First-principles data

With DFT (LDA), we obtain for a neutral Hf-site vacancy (site 1 of 3) in Hf$_3$Zr$_4$CN$_6$ in P1 (28-atom cell, from the pure elements) (remark: doubtful: it includes the strain energy of another functional's geometry) a defect formation enthalpy ΔH$_f$ of 3.67 eV.
Calculations on a neutral Al interstitial in Zr$_3$AlO in Cmcm (30-atom cell, from the pure elements) with DFT-HSE06 (remark: doubtful: it includes the strain energy of another functional's geometry) yield a defect formation enthalpy ΔH$_f$ of 3.54 eV.
With r2SCAN+rVV10, we obtain for neutral interstitial O in Fe$_6$PdNi$_5$ in Cmmm (36-atom cell, from the pure elements) (remark: doubtful: it includes the strain energy of another functional's geometry) a defect formation enthalpy ΔH$_f$ of 0.74 eV.
With DFT-r2SCAN, we obtain for a neutral Li-site vacancy in Cs$_2$LiYI$_6$ in Fm$\bar{3}$m (40-atom cell, from the pure elements) a defect formation enthalpy ΔH$_f$ of 3.26 eV.
With r2SCAN+D3(BJ), we obtain for a neutral Sb vacancy (site 1 of 2) in MgSb4Te7 in P-3m1 (48-atom cell, from the pure elements) a defect formation enthalpy ΔH$_f$ of 1.92 eV.
Calculations on neutral interstitial N in Mn$_2$Co$_3$Ni$_3$ in P4mm (32-atom cell, from the pure elements) with DFT-r2SCAN yield a defect formation enthalpy ΔH$_f$ of 0.06 eV.
Calculations on a neutral Zr-site vacancy in HfZrBi in I4mm (27-atom cell, from the pure elements) with optB88-vdW (remark: doubtful: it includes the strain energy of another functional's geometry) yield a defect formation enthalpy ΔH$_f$ of 1.74 eV.
Calculations on a neutral Se-site vacancy (site 2 of 4) in Mg$_4$CdZnSe$_6$ in P2/m (48-atom cell, from the pure elements) with DFT-r2SCAN yield a defect formation enthalpy ΔH$_f$ of 2.71 eV.